DFT results

| crystal | space group | case | functional | remark | work function [eV] |
|---|---|---|---|---|---|
| PbGeSi6C6Sn2 | #6 | ultrathin sheet, 1 layer | DFT-PBEsol | doubtful | 3.77 |